Simulation summary

compound & space group & system & functional & remark & result \\
\hline
Sc2SiO5 & I41/amd & - & r²SCANh & - & computed bandgap energy 4.19 eV \\
SnSb$_3$ & Pmm2 & Sb-site Si (next to 2 Sb and 4 Sn), site fraction 1/24 & SCAN+rVV10 & doubtful: the cells may differ in a second way, such as a distortion that only some of them made, so their differences needn't come from the stated change & average DOS within approximately ±0.4 eV of the Fermi level 0.442 states/eV per atom \\
Ga$_3$Ni$_4$Mg (10$\bar{1}$0) & R$\bar{3}$m & d$_{slab}$ = 5.9 Å & HISS & - & average DOS within approximately ±0.2 eV of the Fermi level 0.348 states/eV per atom \\
ZnCdGeO$_4$ & Cm & O-site N (site 4 of 8), 12.5% N substitution & PBEsol+SOC & - & net spin magnetisation per cell 0.999 μB; largest on-site spin moment 0.417 μB; magnitude of the largest atomic orbital magnetic moment 0.005 μB \\
PtIr$_3$Ca$_2$Si$_4$ & C222 & Si-site Al (site 2 of 3), site fraction 1/12 & DFT (r2SCAN) & - & lattice parameter a 5.749 Å; lattice constant b 5.756 Å; c-axis length 10.21 Å; ⟨d⟩ from the doped site to its 4 NNs 2.487 Å; ΔV$_{atom}$/V$_{atom}$ 0.422 % \\
InSbSe & Pm & two-dimensional crystal, 2L & r²SCAN+rVV10 & - & cleaving energy 0.28 J m-2 \\
TiPbLa$_2$O$_6$ & R3 & O-site N (site 1 of 2), site fraction 1/24 & DFT (PBEsol) & - & lattice parameter a 5.898 Å; c-axis length 14.90 Å; average distance from the impurity site to its closest neighbour 2.000 Å; ΔV$_{atom}$/V$_{atom}$ -1.548 % \\
Ga$_2$IrHf$_5$ & Fmmm & neutral Ir vacancy, supercell size: 32 atoms & MS-B86bl & - & average DOS within approximately ±0.4 eV of the Fermi level 0.933 states/eV per atom \\
MoW$_6$Nb & P4/mmm & neutral Mo antisite on the W site (site 3 of 3), supercell size: 32 atoms & DFT (r2SCAN) & - & average DOS within approximately ±0.4 eV of the Fermi level 0.400 states/eV per atom \\
Ca2Zn4InGa3 & P-4m2 & neutral Zn vacancy (site 3 of 3), 30-atom cell & DFT (PBEsol) & - & average DOS within approximately ±0.4 eV of the Fermi level 0.370 states/eV per atom \\
MnPd6In & P4/mmm & - & PBEsol+DMFT & - & largest long-lived d-shell local moment in the paramagnetic state 4.110 μB; largest equal-time local magnetic moment of any d shell 4.193 μB \\
AuCaSrN & Cmcm & - & DFT (r2SCAN) & - & lattice parameter a 3.704 Å; lattice constant b 18.95 Å; c-axis length 4.941 Å; theoretical density 6.487 g/cm^3; ⟨d$_{NN}$⟩ 2.587 Å; shortest nearest-neighbor distance 2.426 Å \\
InPd$_2$La$_3$Mg$_3$ & P$\bar{6}$2m & - & SevenNet-l3i5 (machine-learned potential) & - & wavenumber of the lowest-lying optical phonon at the Brillouin zone centre (negative if imaginary) 37.68 cm^-1 \\
CoNbTe$_2$ & P3m1 & neutral Te vacancy (4-fold site), 36-atom supercell, referenced to the pure elements & DFT (LDA) & doubtful: it includes the strain energy of another functional's geometry & ΔE$_f$ 2.83 eV \\
MoMgCaBaO$_6$ & F$\bar{4}$3m & - & hybrid DFT (HSE06) & - & theoretical density 5.244 g/cm^3; ⟨d$_{NN}$⟩ 2.099 Å; lattice parameter a 7.930 Å; mean interatomic distance between barium and its 12 nearest neighbouring atoms 2.805 Å; mean interatomic distance between calcium and its 12 nearest neighbouring atoms 2.805 Å \\
Sn$_3$TeSe$_8$ & - & Se-site P (next to 3 Sn) in a sheet, site fraction 1/24 & DFT (LDA) & - & work function 5.78 eV \\